Simulation summary

Task: estimate the PBE+U result for Rb2Ni2Si2O7 in No. 162.
Answer: magnetic moment 0.00 μB per atom

Q: What does DFT-PBE give for RuRhAl2 in No. 225?
A: The bulk modulus is 202 GPa.

Task: estimate the DFT-PBEsol result for LiLaMo2O8 in No. 82 (at 2 gigapascals) (remark: doubtful).
Answer: hole mass (harmonic mean over directions) 2.047 m_e

Q: What does AM05+U give for K2CdH2Br2 in No. 123?
A: The hole mass (harmonic mean over directions) is 0.471 m_e.